DFT results

Q: What does r²SCAN-D4//ωB97X-D3(BJ) give for gaseous SnMe3(NHtBu) (name: (tert-butylamido)trimethyltin) (remark: not checked against measurements; the ion is at best metastable)?
A: The EA (adiabatic) is -0.31 eV and the vertical detachment energy of the anion is 0.91 eV.

Task: estimate the ωB97M-V//ωB97X-D3(BJ) result for gaseous GeCl(NEtMe) (name: chloro(ethylmethylamido)germanium) (remark: not checked against measurements).
Answer: EA (adiabatic) 0.53 eV

Q: What does ωB97M-V//ωB97X-D3(BJ) give for gaseous (CH3)3SiOSi(CH3)2OSi(CH2)(CH3)2 (remark: not checked against measurements)?
A: The EA (adiabatic) is 1.40 eV.

Q: What does B2GP-PLYP-D3(BJ)//ωB97X-D3(BJ) give for gaseous TiCl(NH2)2 (name: diamidochlorotitanium) (remark: not checked against measurements; a ground state's spin is unsure)?
A: The EA (adiabatic) is 0.48 eV and the vertical detachment energy of the anion is 0.93 eV.

Task: estimate the ωB97M-V//ωB97X-D3(BJ) result for gaseous AsH(OSiMe3) (name: hydrido(trimethylsiloxo)arsenic) (remark: not checked against measurements).
Answer: EA (adiabatic) 1.15 eV

Task: estimate the B2GP-PLYP-D3(BJ)//ωB97X-D3(BJ) result for gaseous Mo(NtBu)2Me (name: bis(tert-butylimido)(methyl)molybdenum) (remark: not checked against measurements; a ground state's spin is unsure).
Answer: EA (adiabatic) 1.04 eV

Q: What does B2GP-PLYP-D3(BJ)//ωB97X-D3(BJ) give for gaseous BH3(thf) (name: trihydrido(tetrahydrofuran)boron) (remark: not checked against measurements; the ion is at best metastable; a dipole-bound anion wouldn't show in this basis)?
A: The adiabatic electron affinity EA_ad (anion fragments into a weakly bound complex) is -0.56 eV.

Task: estimate the B2GP-PLYP-D3(BJ)//ωB97X-D3(BJ) result for gaseous CH2FCl (name: chlorofluoromethane) (remark: not checked against measurements).
Answer: adiabatic electron affinity EA_ad (anion fragments into a weakly bound complex) 0.36 eV